Calculated properties

PET-OMat-S (machine-learned potential) predicts that AlSc2InN4 in #10 has a cell volume per atom of 11 A^3/atom. MACE-MPA-0 (machine-learned potential) gives the ordered AlAs0.2Sb0.8 (1 0 0) surface in #44 (film thickness 4.3 Å) a γ_surf of 0.5 J m-2. r2SCAN meta-GGA predicts that the Au_Cu defect (site 5 of 5) in AgCu7 in #10 (1 in every 28 substituted) has a density of electronic states g(E) within roughly 0.4 eV on either side of the Fermi level of 0.280 states/eV per atom. vdW-DF3-opt2 predicts that Zr5Te4 in #87 has a density of electronic states g(E) within roughly 0.4 eV on either side of the Fermi level of 0.693 states/eV per atom. SevenNet-0 (machine-learned potential) gives the As_N⁰ defect in CaMn2NAs in #63 (30-site supercell, all Δμ = 0 relative to the elemental phases) a defect formation energy of 0.8 eV. WC predicts that the (111) surface of K2Po in Fm-3m (19.1 Å film) has an IP of 3.5 eV. DFT (PBEsol) predicts that the (100) surface of ScIn3AlN5 in Imm2 (3.4 Å film) has a γ_surf of 1.1 J m-2. evGW0@r²SCAN predicts that GeSi11 in R3 has a calculated max. energy gap near E_F of 0.954 eV and a calculated ε(lowest unoccupied) − ε(highest occupied) of 0.954 eV. r2SCAN meta-GGA gives KLaFe2O6 in #123 a lattice parameter a of 3.841 angstrom and a c of 7.666 angstrom. PET-MAD-S 1.6 (machine-learned potential) predicts that Y6RuSb2 in #189 has an elastic stiffness coefficient c44 of 43.13 GPa, a VRH Poisson's ratio of 0.263, a longitudinal wave velocity of the polycrystalline aggregate of 4.160 km s⁻¹, a v_t (polycrystal) of 2.359 km s⁻¹ and a Debye temperature from elastic constants of 259.3 K. DFT (PBEsol) gives TiMoPt2Al4 in #25 a cell volume per atom of 15 A^3/atom. DFT-LDA gives the Zr_Pu defect in cubic Laves phase PuIr2 (1 in every 8 substituted) (remark: doubtful: it includes the strain energy of another functional's geometry) an energy of substitution of 0.0 eV. r2SCAN meta-GGA gives the Mo_Ge defect (site 2 of 3) in CaGe2O5 in #2 (1 in every 12 substituted) (remark: doubtful) a calculated max. energy gap near E_F of 1.950 eV. SOGGA predicts that Ni substituting for Cu (site 1 of 4) in PdAu2Cu4Sn5 in P3m1 (1 in 12) has a density of electronic states g(E) within roughly 0.4 eV on either side of the Fermi level of 0.420 states/eV per atom. r2SCAN meta-GGA predicts that the RhCo (10-10) surface in #164 (film thickness 11.3 Å) has a γ_surf of 2.4 J m-2. HISS predicts that the V_Ti⁰ defect (site 2 of 2) in HfTi2N3 in #2 (24-atom simulation cell) has a density of electronic states g(E) within roughly 0.4 eV on either side of the Fermi level of 0.253 states/eV per atom. r2SCAN meta-GGA gives CsIn3 in I-4m2 a formation energy per atom of -0.3 eV per atom. optPBE-vdW gives the V_La⁰ defect (12-fold site) in La6RhSn2 in #157 (27-site supercell, all Δμ = 0 relative to the elemental phases) (remark: doubtful: it includes the strain energy of another functional's geometry) a defect formation energy of 1.2 eV. r2SCAN meta-GGA predicts that the Pd8Au2Te (1 1 0) surface in #12 (film thickness 3.9 Å) has a density of electronic states g(E) within roughly 0.2 eV on either side of the Fermi level of 1.014 states/eV per atom. DFT (PBEsol) predicts that the La_Na⁰ defect (site 2 of 2) in Na2LaBiTe4 in #10 (32-site supercell, all Δμ = 0 relative to the elemental phases) (remark: doubtful) has a defect formation energy of -0.6 eV. HSE06 hybrid DFT predicts that Ir2AuZn3 in #10 has a calculated band-gap energy of 0.0 eV. r²SCAN+D3(BJ) predicts that the (100) surface of BeAg2SnS4 in I-4 (14.1 Å film) has a calculated band-gap energy of 1.8 eV. HSE06 hybrid DFT gives the (010) surface of RuBiAs in P21/c (9.7 Å film) a density of electronic states g(E) within roughly 0.2 eV on either side of the Fermi level of 0.274 states/eV per atom. r2SCAN meta-GGA gives Ga3Al2P5 in Imm2 a formation energy per atom of -0.6 eV per atom.